Computed values

Compound  Space group  Case  Theory  Result
Ni8AgCu4Sn3  Pmmm  Ga replacing Ni (next to 2 Ag, 4 Cu, 4 Ni and 2 Sn), site fraction 1/16  r²SCAN  substitution energy E_sub 0.09 eV
TaGeSb (100) surface  P4/nmm  thickness t = 5.6 Å  GGA-PBEsol  N(E) within ~0.2 eV of EF 0.851 states/eV per atom
Ta4InSe4S4  F-43m  (001) surface, 15.6 Å film  PET-MAD-S 1.6 (machine-learned potential)  specific surface energy 0.26 J/m2
PdAl3  Pnma  neutral Pd vacancy, 32-atom simulation cell  optB88-vdW  N(E) within ~0.4 eV of EF 0.302 states/eV per atom
molybdenum  -  substitutional Li atom, site fraction 1/32  PET-OMAD-S (machine-learned potential)  substitution energy E_sub 1.24 eV
Ba2Pt4NiGe3  P-4m2  neutral Pt vacancy (site 1 of 3), 30-atom cell  r²SCAN  N(E) within ~0.4 eV of EF 0.751 states/eV per atom
Cu2P (111) surface  Fm-3m  thickness t = 6.2 Å  BLYP  N(E) within ~0.2 eV of EF 0.821 states/eV per atom
Sc5SnSe4  I4/m  -  r²SCAN  volume 21.5 Å³ per atom